Simulation summary

Task: estimate the r2SCAN+rVV10 result for a Hf atom (in C6H18HfN3; bonded to 3 N, and to 2 O of the surface) of the adsorbed product of the step O-Hf(NEtMe)3* + NH3 → O-Hf(NH2)(NEtMe)2* + HNEtMe (earlier: Hf(NEtMe)4 binds at O-H and loses NEtMe as HNEtMe) on α-cristobalite SiO2(101) with 4.9 single silanols per nm² (coverage 0.61 per nm²) (remark: the product may have lower forms).
Answer: shortest bond length Hf-N 2.01 Å, longest bond length Hf-N 2.10 Å, shortest bond length Hf-O (to the surface) 1.98 Å, longest bond length Hf-O (to the surface) 2.53 Å and height above the adsorbate-free surface's top heavy atom 1.4 Å

Task: estimate the r2SCAN+rVV10 result for a Hf atom (bonded to 4 N, and to 3 Co of the surface) of intact adsorbed Hf(NEtMe)4 on adsorbate-free CoSi2(111) cut to expose an intact Si-Co-Si sandwich layer (coverage 0.91 per nm²).
Answer: shortest bond length Hf-N 2.09 Å, longest bond length Hf-N 2.31 Å, shortest bond length Hf-Co (to the surface) 3.23 Å, longest bond length Hf-Co (to the surface) 3.29 Å and height above the adsorbate-free surface's top heavy atom 1.9 Å

Task: estimate the r2SCAN+rVV10 result for a Hf atom (in C11H24HfN3; bonded to 3 N and 5 C, and to O of the surface) of reacted HfCp(NMe2)3 (turned into C11H24HfN3 (with H from the slab, on O)) on hydroxylated monoclinic ZrO2(-111) surface (4.5 bridging OH/nm²) (coverage 0.75 per nm²) (remark: other products may be lower).
Answer: shortest bond length Hf-N 2.04 Å, longest bond length Hf-N 2.42 Å, shortest bond length Hf-C 2.48 Å, longest bond length Hf-C 2.55 Å, bond length Hf-O (to the surface) 2.10 Å and height above the adsorbate-free surface's top heavy atom 2.8 Å

Q: What does r2SCAN+rVV10 give for a Hf atom (in C6H18HfN3; bonded to 3 N, and to O of the surface) of the adsorbed product of the step O-H* + Hf(NMe2)4 → O-Hf(NMe2)3* + HNMe2 on Si0.5Ge0.5(100) with Si–OH and Ge–H on every dimer, alternating sides along the dimer row (coverage 0.82 per nm²) (remark: one random arrangement of the alloy; the product may have lower forms)?
A: The shortest bond length Hf-N is 2.01 Å, the longest bond length Hf-N is 2.02 Å, the bond length Hf-O (to the surface) is 1.98 Å and the height above the adsorbate-free surface's top heavy atom is 1.9 Å.

Task: estimate the r2SCAN+rVV10 result for a Hf atom (in C6H18HfN3; bonded to 3 N, and to N of the surface) of the adsorbed product of the step Hf(NMe2)4 → Hf(NMe2)3* + NMe2* on bare TiN(100) surface (coverage 0.86 per nm²) (remark: the program warned about the relaxation's electronic state; the product may have lower forms).
Answer: shortest bond length Hf-N 2.03 Å, longest bond length Hf-N 2.12 Å, bond length Hf-N (to the surface) 2.06 Å and height above the adsorbate-free surface's top heavy atom 2.2 Å

Q: What does r2SCAN+rVV10 give for a Hf atom (bonded to 4 N, and to O and Ir of the surface) of intact adsorbed Hf(NMe2)4 on Ir(111), with a quarter layer of O in fcc hollows (2×2) (coverage 0.98 per nm²)?
A: The shortest bond length Hf-N is 2.04 Å, the longest bond length Hf-N is 2.38 Å, the bond length Hf-O (to the surface) is 2.20 Å, the bond length Hf-Ir (to the surface) is 2.79 Å and the height above the adsorbate-free surface's top heavy atom is 1.5 Å.

Task: estimate the r2SCAN+rVV10 result for a Hf atom (bonded to 4 N, and to Ru of the surface) of intact adsorbed Hf(NMe2)4 on bare (0001)-oriented ruthenium surface (coverage 0.99 per nm²).
Answer: shortest bond length Hf-N 2.09 Å, longest bond length Hf-N 2.14 Å, bond length Hf-Ru (to the surface) 2.85 Å and height above the adsorbate-free surface's top heavy atom 2.5 Å

Q: What does r2SCAN+rVV10 give for a Hf atom (in C6H18HfN3; bonded to 3 N, and to 2 Ge of the surface) of the adsorbed product of the step Hf(NMe2)4 → Hf(NMe2)3* + NMe2* on clean Ge(100)-p(2×2) surface with asymmetric dimers (coverage 0.78 per nm²) (remark: the product may have lower forms)?
A: The shortest bond length Hf-N is 1.99 Å, the longest bond length Hf-N is 2.23 Å, the shortest bond length Hf-Ge (to the surface) is 2.69 Å, the longest bond length Hf-Ge (to the surface) is 3.20 Å and the height above the adsorbate-free surface's top heavy atom is 1.5 Å.